First-principles data

Task: estimate the HSE03 result for Ir2Cu2Rh [C2/m].
Answer: theoretical band-gap energy 0.0 eV

Task: estimate the SCAN+rVV10 result for Cd3HgZn3Se7 [R3m] (remark: doubtful: it includes the strain energy of another functional's geometry).
Answer: ΔE_f -0.6 eV per atom